DFT results

## hexagonal CaAuAs (101̄3) in No. 194
r2SCAN+rVV10 results
work function φ: 3.11 eV

## orthorhombic potassium pentafluoroantimonate in No. 63
diffusion Monte Carlo on cohesion (with LDA's fixed nodes, against r2SCAN) results
diffusion Monte Carlo correction to the cohesive energy: -0.06 eV atom⁻¹

## rhombohedral Th₂TiAl₃ (202̄5) in No. 166
DFT-r2SCAN results
work function φ: 3.24 eV

## monoclinic FeV₂S₄ in No. 12
PBEsol+DMFT at 600 K with a fixed double counting results
DMFT magnetic-ion character of the band-edge states (lesser of the two edge values, 0 if there is no gap or a broad band defines it): 0.00 %

## cubic NaCa₇ in No. 225
DFT-r2SCAN results
average volume per atom: 42.6 Å^3/atom

## rhombohedral Th₂IrAu in No. 166
the RPA on the bulk modulus (on r2SCAN's orbitals) results
bulk modulus K calculated within the RPA: 99.6 GPa

## AgZn2AlS4 in I-42m, (102) surface
DFT-r2SCAN results
surface energy γ: 0.56 J m-2

## Ca3Mn2O7 in I4/mmm
DFT-r2SCAN results
modulus of rigidity: 104 GPa
E: 261 GPa

## antiperovskite Ti₃InN (310)
DFT-r2SCAN results
work function φ: 3.73 eV

## InAl2N3 in Cmc21
DFT-r2SCAN results
heat of formation: -1.08 eV atom⁻¹

## orthorhombic trichloromethane in No. 62
DFT-HSE06 results
calculated smallest direct band-gap energy Eg,dir: 6.23 eV

## Y2MnAl3 in R-3m
DFT-r2SCAN results
largest site-resolved magnetic moment: 3.73 μ_B
Js: 0.34 T
magnitude of the spin polarisation P at the Fermi energy: 35 %
lowest energy among non-FM spin configurations, referenced to FM: 7 meV per magnetic atom